Computed values

r²SCAN predicts that Pd8SbP2 [C2/m] has a real part of the dielectric constant at a wavelength of 633 nm of -6.2 and an imaginary permittivity ε″ at 633 nm of 17.
r²SCAN gives AuAgCaSi2 [I-4m2] a second-order elastic constant C11 of 159 GPa, a second-order elastic constant C12 of 43.2 GPa, a second-order elastic constant C13 of 72.5 GPa, a second-order elastic constant C33 of 172 GPa, a second-order elastic constant C44 of 49.7 GPa and a second-order elastic constant C66 of 29.7 GPa.
r²SCAN gives BiTi2Hf [P4/mmm] (remark: With all its spins parallel, the crystal lies 21 meV per spin above this order in r2SCAN, which is far less than in the model. So its spins don't follow the model, and none of these values can be relied on) an average spin moment per Ti atom including induced moments of 1.01 μB.
r²SCAN predicts that SnPtRh2Sc4 [R-3m] has a L* of 64, an a* (CIELAB colour) of 12, a CIELAB b* of -4 and a C*_ab of 13.